DFT results

According to r²SCAN, a tetragonal Ir₂Mn₃Rh₂(001) slab [I4/mmm] (slab: large) has an adsorption energy of N by r2SCAN of -0.86 eV, an adsorption energy of O by r2SCAN of 0.21 eV and an adsorption energy of N less that of O by r2SCAN of -1.07 eV. According to r²SCAN, a monoclinic Ir₂₃La₆Nd₄(201) slab [C2/m] (slab: large) has an adsorption energy of N by r2SCAN of -1.38 eV, an adsorption energy of O by r2SCAN of -1.08 eV and an adsorption energy of N less that of O by r2SCAN of -0.30 eV. At the r²SCAN level, the (0001) surface of MoRu2 [P63/mmc] (slab: large) shows an adsorption energy of N by r2SCAN of -1.15 eV, an adsorption energy of O by r2SCAN of -0.63 eV and an adsorption energy of N less that of O by r2SCAN of -0.52 eV. At the r²SCAN level, an orthorhombic FeMn₂Ru₅(100) slab [Amm2] (slab: large) shows an adsorption energy of N by r2SCAN of -1.30 eV, an adsorption energy of O by r2SCAN of -0.83 eV and an adsorption energy of N less that of O by r2SCAN of -0.47 eV. At the r²SCAN level, the (001) surface of Y4SiTe4 [I4/m] (slab: large) shows an adsorption energy of N by r2SCAN of -1.01 eV. At the r²SCAN level, a trigonal Ce₂N₃Zr(101̄2) slab [P3̄m1] shows an adsorption energy of N by r2SCAN of -0.59 eV. At the r²SCAN level, a hexagonal GeTc₃(101̄0) slab [P6₃/mmc] (slab: large) shows an adsorption energy of N by r2SCAN of -1.22 eV, an adsorption energy of O by r2SCAN of -1.02 eV and an adsorption energy of N less that of O by r2SCAN of -0.20 eV. At the r²SCAN level, an orthorhombic IrOs(100) slab [Pmma] (slab: large) shows an adsorption energy of N by r2SCAN of -0.90 eV, an adsorption energy of O by r2SCAN of -0.05 eV and an adsorption energy of N less that of O by r2SCAN of -0.85 eV.